trigonal Al₂Zn₆Cd₃S₁₁ (No. 157), neutral V_Cd
functional: r²SCAN+rVV10
total magnetic moment difference (cell with one vacancy minus perfect cell): 0.00 μB

hexagonal Nb₁₂InSi₄C₆Bi (No. 174)
functional: r2SCAN
cell volume per atom: 14.7 A^3/atom

monoclinic ReTaO₆ (No. 4)
functional: r2SCAN
cell volume per atom: 13.5 A^3/atom

tetragonal PdSe (palladium monoselenide) (No. 84), (210) surface
functional: r2SCAN
Ead (intact CH₄, r2SCAN): -0.12 eV

orthorhombic Al₂BiLaO₆ (No. 36)
functional: HSE06
computed minimum vertical gap between the valence and conduction bands: 5.43 eV

cubic RuNiSc₂ (No. 225)
functional: r2SCAN
cell volume per atom: 15.9 A^3/atom

monoclinic ZnCdHg₂S₄ (No. 8)
functional: r2SCAN
ΔE vs. competing phases: 30 meV/atom

tetragonal In₆Zn₃P₈ (No. 119)
functional: r²SCAN+rVV10
formation enthalpy: -0.26 eV atom⁻¹

monoclinic Be₆Zn₄Ge₃Si₇N₂₀ (No. 6)
functional: HSE06
total magnetic moment per atom: 0.00 μ_B/atom

monoclinic La₂TaO₆H (No. 14)
functional: HSE06
cell volume per atom: 12.3 A^3/atom

monoclinic GdLa₁₇O₂₄Cl₆ (No. 10)
functional: r2SCAN
density: 5.57 g/cm^3
ΔE vs. competing phases: 66 meV/atom
cohesive energy: 6.61 eV atom⁻¹

Ra3H (P6322)
functional: r2SCAN
density: 5.60 g/cm^3
ΔE vs. competing phases: 63 meV/atom
cohesive energy: 1.82 eV atom⁻¹
total DOS at the Fermi energy: 0.51 per eV per atom

V5Si12 (C2)
functional: r2SCAN
density: 4.27 g/cm^3
cohesive energy: 4.83 eV atom⁻¹
total DOS at the Fermi energy: 0.396 per eV per atom

orthorhombic TiHf₂O₆ (110) surface (No. 61)
functional: r2SCAN
surface energy per unit area: 1.58 J/m^2

monoclinic ScGdRb₂O₄ (No. 13)
functional: r²SCAN+rVV10
formation enthalpy: -2.95 eV atom⁻¹

orthorhombic Zn₂CaAsN (No. 63)
functional: r2SCAN
density: 5.24 g/cm^3
ΔE vs. competing phases: 93 meV/atom
cohesive energy: 3.12 eV atom⁻¹

trigonal Nb₆Lu₃C₈ (No. 162)
functional: r2SCAN
cell volume per atom: 12.8 A^3/atom

tetragonal Re₅GeB₂ (No. 140)
functional: r2SCAN
G-modulus: 84 GPa
elastic modulus: 232 GPa

tetragonal AlGa₄N₅ (No. 119)
functional: an optimally tuned hybrid (PBE-based, with a spin-orbit correction)
computed difference between the minimum direct gap and the fundamental gap with the optimally tuned hybrid functional: 0.00 eV

1T-Sc₂CCl₂ (No. 164)
functional: r2SCAN
formation enthalpy: -1.82 eV atom⁻¹

HgBe4Te5 (I-4)
functional: r²SCAN+rVV10
density: 5.95 g/cm^3
ΔE vs. competing phases: 19 meV/atom
cohesive energy: 3.26 eV atom⁻¹

monoclinic PtSrSiO₅ (No. 15)
functional: r2SCAN
total magnetic moment per atom: 0.00 μ_B/atom

tetragonal Hf₃SiO₈ (No. 121)
functional: HSE06
computed minimum vertical gap between the valence and conduction bands: 6.57 eV

tetragonal Os₂Hf₃Sb₂ (No. 139)
functional: r2SCAN
total magnetic moment per atom: 0.00 μ_B/atom

orthorhombic ZrPa₂N₃ (011) surface (No. 71)
functional: r2SCAN
Ead (intact N₂, r2SCAN): -3.73 eV

rhombohedral SiB₆CP₆ (112̄0) surface (No. 160)
functional: r²SCAN+rVV10
surface energy per unit area: 2.33 J/m^2

trigonal Hf₂ScCuN₄ (No. 164)
functional: HSE06
computed band gap: 1.90 eV

monoclinic OsSi₂P₄ (No. 4)
functional: r2SCAN
total magnetic moment per atom: 0.00 μ_B/atom

Be3ReO3N2H (Pm)
functional: r²SCAN+rVV10
formation enthalpy: -1.91 eV atom⁻¹

LiTa4B5 (Cmcm), (010) surface
functional: r2SCAN
surface energy per unit area: 2.64 J/m^2

monoclinic K₄Mo₂O₆S₂·3H₂O (No. 15)
functional: r2SCAN
cell volume per atom: 16.4 A^3/atom

orthorhombic Al₄NiFe₃ (No. 51)
functional: r2SCAN
density: 5.67 g/cm^3
ΔE vs. competing phases: 39 meV/atom
cohesive energy: 4.45 eV atom⁻¹
total DOS at the Fermi energy: 0.27 per eV per atom